Simulation summary

TiPt3Si3Ge (Pm) by GGA-PBEsol → density of states N(E) averaged over approximately E_F ± 0.2 eV 0.553 states/eV per atom
orthorhombic Ta2TiVC4 (No. 47), (010) in-plane biaxial strain of +1.6% by GGA-PBEsol → longest center-to-vertex distance in the C coordination polyhedron 2.227 Å, strain component in the direction normal to (010) -0.508 %